- polar o-Hf0.5Zr0.5O2 with 6.25% of the cations replaced by Gd and 1.56% of the O sites left vacant as compensation, (111) film, -3% epitaxial strain, one Hf15Zr15Gd2O63 SQS supercell: r2SCAN+rVV10 mean Born charge of gadolinium 4.06 e, mean Born charge of hafnium 5.22 e, mean Born charge of zirconium 5.30 e, mean Born charge of oxygen -2.63 e